{"compound": "Ni2W(CN)8", "space_group": "I4/mcm", "system": "holes", "method": "r2SCAN + spin-orbit coupling", "remark": "The undoped crystal's own electrons and holes change the coefficient by 10 μV/K or more up to 10¹⁸ per cm³ at 900 K, and the second set's often at heavier doping and lower temperature too. Those values hang on the gap, and on giving electrons and holes the same relaxation time. r2SCAN usually makes a gap too narrow", "maximum power factor divided by relaxation time at 600 K [×10¹⁰ W/(m K² s)]": 6.6, "maximum power factor divided by relaxation time at 900 K [×10¹⁰ W/(m K² s)]": 6.4}